Calculated properties

1. tetragonal UGeMoO$_6$ [P4$_2$nm]: r2SCAN+U electron density of states mass 1.9 m_e, effective density of conduction states at 300 K 6.8e+19 per cm³, distance to the next conduction band of its spin 0.00 eV, distance to the conduction bottom of the other spin 0.07 eV, hole mass 7.7 m_e, hole density of states mass 11 m_e
2. Sr4N2BrCl [R-3m]: r2SCAN electron density of states mass 1.3 m_e, effective density of conduction states at 300 K 3.7e+19 per cm³, distance to the next conduction band 0.50 eV, hole mass 14 m_e, hole density of states mass 27 m_e, effective density of valence states at 300 K 3.5e+21 per cm³